Calculated properties

Pt2Si (I4/mmm), in tension along [001], other stresses relaxed | PBEsol | tensile Cauchy stress σ at a strain of 15% 20.8 GPa